Computed values

Crystal, Method, Remark, Enthalpy of the singlet transition state relative to the separated reactants at 298 K [kJ/mol]
gas-phase protolysis SiH(N(CH3)2)(OH)2 + H2O → Si(N(CH3)2)(OH)3 + H2, CCSD(T)//ωB97X-D3(BJ), the same calculation in ωB97M-V missed its lab check on activation energies, 128.9